DFT results

At the r2SCAN-D4//ωB97X-D3(BJ) level, the gas-phase dissociative ionization e⁻ + Fe(CO)4(CNMe) → Fe(CO)3(CNMe) + CO⁺ + 2 e⁻ (CNMe: methyl isocyanide) (remark: the double hybrid and the other functionals disagree; a ground state's spin is unsure) shows an Eth (thermochemical, 0 K) of 15.73 eV. According to B2GP-PLYP-D3(BJ)//ωB97X-D3(BJ), the gas-phase dissociative electron attachment e⁻ + SnMe3(SiCl3) → SnMe3 + SiCl3⁻ (remark: not checked against measurements) has an Eth (thermochemical, 0 K) of 0.23 eV. According to PBE0-D3(BJ)//ωB97X-D3(BJ), the gas-phase dissociative electron attachment e⁻ + TiCpCl3 → TiCl3⁻ + Cp (remark: not checked against measurements) has an Eth (thermochemical, 0 K) of 1.05 eV. At the B2GP-PLYP-D3(BJ)//ωB97X-D3(BJ) level, the gas-phase dissociative ionization e⁻ + TaCl4 → TaCl3⁺ + Cl + 2 e⁻ (remark: not checked against measurements) shows an Eth (thermochemical, 0 K) of 11.89 eV. At the r2SCAN-D4//ωB97X-D3(BJ) level, the O-loss channel forming PtCl⁻ in DEA to gaseous PtOCl (remark: not checked against measurements; a ground state's spin is unsure) shows an Eth (thermochemical, 0 K) of 2.37 eV. According to r2SCAN-D4//ωB97X-D3(BJ), the polar dissociation of an isolated TaF2Cl3 molecule to TaFCl3⁺ and F⁻ by electron impact (remark: not checked against measurements) has an Eth (thermochemical, 0 K) of 9.55 eV. According to CCSD(T)//ωB97X-D3(BJ), the electron-induced loss of a singly charged fluorine cation from gas-phase SnF2(NH2)2 leaving neutral SnF(NH2)2 and 2 free electrons (remark: not checked against measurements) has an Eth (thermochemical, 0 K) of 22.31 eV. At the ωB97M-V//ωB97X-D3(BJ) level, the electron-induced loss of a singly charged bromine cation from gas-phase SiFClBrI leaving neutral SiFClI and 2 free electrons (remark: not checked against measurements) shows an Eth (thermochemical, 0 K) of 15.61 eV.